Calculated properties

* bare TiN(100) surface, reaction Si(OEt)4 → Si(OEt)3* + OEt* (dissociative adsorption), 1.16 nm² simulation cell: r2SCAN+rVV10 (remark: crowded by its periodic images) Bader partial charge of the reacting titanium atom at the transition state 1.92 e, Bader partial charge of the reacting nitrogen atom at the transition state -2.15 e, Bader partial charge of the reacting silicon atom at the transition state 3.27 e, Bader partial charge of the reacting oxygen atom at the transition state -1.20 e
* bare anatase TiO2(001), etch step COF2(g) → COF (on 1 O and 1 Ti) + F (on 1 Ti) (COF2 breaking its C-F bond), in-plane supercell area: 1.28 nm2: r2SCAN+rVV10 (remark: the saddle covers only a later part of the step; the surface is metastable, as it has a lower form) atomic charge of the reacting Ti atom at the transition state from Bader analysis 2.35 e, atomic charge of the reacting O atom at the transition state from Bader analysis -1.26 e, atomic charge of the reacting C atom at the transition state from Bader analysis 2.35 e, atomic charge of the reacting F atom at the transition state from Bader analysis -0.63 e